DFT results

HfFeGe(100) slab (I4/mmm), 7.5 Å thick layer; DFT (LDA); net magnetic moment μ 0.23 μB/atom
SrInP(100) slab (Pnma), 11.1 Å thick layer; DFT-PBEsol; D(E) averaged from about 0.2 eV below to about 0.2 eV above EF 0.419 states/eV per atom